First-principles data

compound, symmetry, case, theory, remark, result
KPtF6, -, "(11-20) film, about 7 Å thick, with Cl for the outermost F", r2SCAN, "doubtful: the average over energy may be far from the value at the Fermi level itself, and can even change the other way", DOS near EF (about ±0.2 eV) 0.695 states/eV per atom
(111) WIr3 surface, Pm-3m, t_film = 6.7 Å, SOGGA, -, vacuum work function 5.4 eV
CaMgSb2, Pmmn, -, r2SCAN, -, formation enthalpy -0.8 eV/atom
(11-20) InBP2 surface, R3m, t_film = 5.4 Å, PET-MAD-S 1.6 (machine-learned potential), -, γ_surf 0.3 J/m²
Rh2ZnB, P21/m, "neutral Zn vacancy defect, 32-atom cell, μi = μi(pure element)", r2SCAN+SOC, doubtful: it includes the strain energy of another functional's geometry, formation enthalpy 2.0 eV
inverse Heusler Fe2CoGe, -, -, optB88-vdW, -, DOS near EF (about ±0.4 eV) 0.664 states/eV per atom; spin polarization ratio near the Fermi energy -4.09 %; largest local spin magnetic moment μ_spin 2.619 μ_B
Ru2CoNi2Al3, R3m, "neutral Ru vacancy (8-fold site), 32-atom cell, from the pure elements", PBEsol, -, formation enthalpy 0.8 eV
Ba2TlNbO6, C2/m, "P substituting for O (4-fold site), 1 out of 24", HSE06, -, computed largest eigenvalue gap in the neighborhood of the Fermi level 1.688 eV; computed E_gap (HOMO-LUMO) 1.688 eV; net magnetic moment of the simulation cell (spin only) 1 μ_B; largest local spin magnetic moment μ_spin 0.478 μ_B
(100) CoGe surface, Pnma, t_film = 13.4 Å, r2SCAN, -, ⟨dNN⟩ 2.378 Å; distance between the top and bottom atomic planes of the slab 13.08 Å; shortest nearest-neighbor distance 2.339 Å
ZnInAsSe, R3m, -, PET-MAD-S 1.6+D3(BJ) (machine-learned potential), -, K0 58 GPa
(100) CaNiO3 surface, I4/mcm, t_film = 7.6 Å, vdW-DF2, doubtful: it includes the strain energy of another functional's geometry, γ_surf 0.9 J/m²
(110) MgLa2 surface, P4/mmm, t_film = 5.3 Å, PBEsol, -, vacuum work function 3.2 eV
Li2AgInCl6, R3, "neutral Li vacancy defect (site 1 of 2), 30-atom supercell", r2SCAN+rVV10, -, net magnetic moment of the simulation cell (spin only) 0.967 μ_B; largest local spin magnetic moment μ_spin 0.268 μ_B
Cs3Ag2Cl3IBr, I-4m2, -, r2SCAN, -, orientationally averaged effective hole mass (harmonic average) 0.785 mₑ
(110) ScAg8Zn2 surface, C2/m, t_film = 11.9 Å, r2SCAN, -, DOS near EF (about ±0.2 eV) 0.406 states/eV per atom
Ga3PAs2, P3m1, "neutral P-on-Ga antisite defect (site 2 of 6), 36-atom cell, μi = μi(pure element)", LDA, doubtful: it includes the strain energy of another functional's geometry, formation enthalpy 2.5 eV
HfPtSe2Te2, Cm, "sheet, 2 layers", r2SCAN+D3(BJ), doubtful, electron affinity χ 4.9 eV
ordered Cd0.4Zn0.6S, C2, -, PBEsol, -, computed largest eigenvalue gap in the neighborhood of the Fermi level 1.542 eV; computed E_gap (HOMO-LUMO) 1.542 eV
(11-20) KGdS2 surface, R-3m, t_film = 4.0 Å, PBEsol, -, VBM depth below vacuum 5.1 eV
Pt4Cu2Al9, P-1, -, HSE03, -, DOS near EF (about ±0.4 eV) 0.192 states/eV per atom
face-centered cubic Au, -, "substitutional Hf impurity, 1 out of 27", r2SCAN, -, "lattice parameter a 4.133 Å; doped-site bond distance d_avg, averaged over the 12 nearest neighbours 2.895 Å; ΔV_atom/V_atom 0.707 %"
NaSr4B3N6, Im-3m, "neutral Sr self-interstitial, 28-atom supercell", r2SCAN, -, computed largest eigenvalue gap in the neighborhood of the Fermi level 1.491 eV; computed E_gap (HOMO-LUMO) 0.532 eV
(10-10) Pd5Ni surface, R32, t_film = 8.1 Å, MEAM (force field), -, γ_surf 1.7 J/m²
YCo2AlC, Cmcm, "Hf substituting for Y, 1 out of 6", PBEsol, -, DOS near EF (about ±0.4 eV) 0.604 states/eV per atom